Simulation summary

At the BEEF-vdW level, carbon incorporated on the nitrogen sublattice (CN) (site 8 of 8) in triclinic Hf₂Zr₅TaN₈ (P1) (1-in-16 replacement) shows a DOS near EF (about ±0.4 eV) of 0.278 states/eV per atom.

At the HSE06 level, the tetragonal MgIr₂O₆ (001) surface (P4₂/mnm) (9.3 Å slab) shows a calculated band gap Eg of 0.00 eV.

According to r²SCAN+SOC, neutral antisite rhodium on the indium sublattice (RhIn) in rhombohedral SrRhZnIn (R3m) (pure-element reservoirs, 32-atom supercell) (remark: doubtful: it includes the strain energy of another functional's geometry) has a formation energy of 0.73 eV.

At the LDA level, orthorhombic HfPtGe (Pnma) shows a calculated gap between the highest occupied and lowest unoccupied levels of 0.000 eV.

At the optPBE-vdW level, tin incorporated on the arsenic sublattice (SnAs) (next to 1 As and 5 In) in orthorhombic InGaAs₂ (Amm2) (1-in-24 replacement) shows a DOS near EF (about ±0.4 eV) of 0.332 states/eV per atom.

According to HSE06, the monoclinic SrGeN₂ (001) surface (P2₁/c) (10.5 Å slab) has a calculated smallest valence-to-conduction band gap at the same k-point of 2.502 eV.

According to r²SCAN+D3(BJ), the (110) surface of BaZnO2 (Pna21) (9.6 Å film) has an ionization energy of 2.80 eV.

According to PBEsol, a slab model of the (101̄1) surface of Rb₂HfCl₆ (film thickness ~12 Å, {111}-oriented with respect to the parent cubic axes, Cs in place of the outermost Rb) has an ionization energy of 6.69 eV.

According to HSE06, a slab model of the (100) surface of BaZrN₂ (roughly 10 Å in thickness, outermost Ba sites occupied by Sr) has an electron affinity of 1.40 eV.

According to r²SCAN+rVV10, the tetragonal V₄CrCo (110) surface (P4/mmm) (6.1 Å slab) (remark: doubtful) has a DOS near EF (about ±0.2 eV) of 0.856 states/eV per atom, a DOS spin polarization near EF of 10.29 % and a largest local magnetic moment (spin contribution) of 2.657 μB.

According to HSE12s, the GdAlO₃ perovskite (100) surface (Pnma) (5.3 Å slab) has an electron affinity of 2.10 eV.

According to PET-OMat-S (machine-learned potential), monoclinic Ba₃PtPd₄Au₄ (P2) has a mean atomic volume of 22.2 Å³/atom.

According to r²SCAN-L, neutral antisite gallium on the aluminum sublattice (GaAl) (next to 1 N) in monoclinic Ga₃Al₃NAs₅ (Pm) (24-atom simulation cell) has a DOS near EF (about ±0.4 eV) of 0.025 states/eV per atom.

At the rVV10 level, trigonal SnGeSSe₃ (P3m1) (remark: doubtful: it relaxed to a cell whose proportions differ from the given one's by over 8%) shows a ΔHf of -0.21 eV atom⁻¹.

According to M06-SX, a neutral vacant aluminum site (VAl) (site 3 of 3) in monoclinic In₄Al₃P₅Sb₂ (Cm) (42-atom simulation cell) has a largest local magnetic moment (spin contribution) of 0.234 μB.

At the r²SCAN level, the hexagonal TaCrAlC (101̄0) surface (P6₃mc) (7.7 Å slab) shows a calculated band gap Eg of 0.00 eV.

According to BEEF-vdW, cubic CuZnBi (F4̄3m) has a DOS near EF (about ±0.2 eV) of 0.342 states/eV per atom and an average Fermi velocity of 10.41 10⁵ m/s.

At the PBEsol level, zinc incorporated on the aluminum sublattice (ZnAl) in tetragonal Ti₂WAl (P4/mmm) (1-in-8 replacement) shows an energy of substitution of 0.55 eV.

According to PBEsol, the tetragonal Cr₂Mn₃Al (110) surface (P4/mmm) (7.9 Å slab) (remark: doubtful) has a surface energy of 3.05 J/m^2.

According to HSE06, a neutral vacant niobium site (VNb) in trigonal Ta₂NbWS₈ (P3m1) (48-atom simulation cell) has a DOS near EF (about ±0.4 eV) of 0.378 states/eV per atom.

According to PBEsol, barium incorporated on the lanthanum sublattice (BaLa) in tetragonal MgLaRhGe₂ (I4̄m2) (1-in-5 replacement) has a DOS near EF (about ±0.4 eV) of 0.584 states/eV per atom.

According to PBEsol+U, orthorhombic FeSO₄ (Pnma) has a largest local magnetic moment (spin contribution) of 3.721 μB. When FeSO4 (CrVO4 type, Cmcm) is measured, the ordered moment is 4.1 μB (for Fe).

According to rVV10, a neutral vacant selenium site (Va(Se)) (site 2 of 2) in trigonal Mo₂VSe₂Te₄ (P3m1) (36-atom simulation cell) has a total spin moment per cell of 4.034 μB and a largest local magnetic moment (spin contribution) of 1.055 μB.

According to DD-r²SCANH, sulfur incorporated on the oxygen sublattice (SO) (site 4 of 4) in monoclinic YScTa₂O₈ (C2) (1-in-16 replacement) has a calculated largest energy gap near the Fermi level of 4.901 eV and a calculated gap between the highest occupied and lowest unoccupied levels of 4.901 eV.